First-principles data

antiferroelectric PbZrO₃
functional: r²SCAN
electron mass (along c): 0.28 m_e
electron mass (along b): 0.42 m_e
electron mass (along a): 0.66 m_e

monoclinic KBS₄O₁₂Cl₄ (Cc)
functional: r²SCAN
mean Bader basin volume (K): 20.9 Å³
mean Bader basin volume (B): 1.1 Å³
mean Bader basin volume (S): 5.1 Å³
mean Bader basin volume (Cl): 31.7 Å³
mean Bader basin volume (O): 17.8 Å³

orthorhombic EuSeO₃ (Pnma)
functional: r²SCAN shifted to the HSE06 gap
refractive index at 589 nm (along a): 1.96
refractive index at 589 nm (along b): 2.63
refractive index at 589 nm (along c): 2.32

rhombohedral Eu₆ReO₁₂ (R3̄)
functional: r²SCAN
states at Fermi level with spin-orbit coupling: 0.63 per eV per atom

Ca3B2S6 (C2/c)
functional: r²SCAN
energy above hull: 35 meV/atom
cohesive energy: 4.84 eV/atom
density: 2.44 g/cm³

monoclinic BiSn₄Se₇ (Cm)
functional: r²SCAN+rVV10
states at the Fermi level per eV per atom of its element (Bi 6s): 0.047
states at the Fermi level per eV per atom of its element (Bi 6p): 0.24
states at the Fermi level per eV per atom of its element (Sn 5s): 0.29
states at the Fermi level per eV per atom of its element (Sn 5p): 0.066
states at the Fermi level per eV per atom of its element (Se 4p): 0.37

monoclinic La₃Ru₂Ga₄ (C2/m)
functional: r²SCAN
colour CIELAB (L*): 77
colour CIELAB (a*): 2
colour CIELAB (b*): 0.00
colour CIELAB (C*): 2

cubic Ba₂NdRuO₆ (Fm3̄m)
functional: r²SCAN
electron effective mass: 0.82 electron masses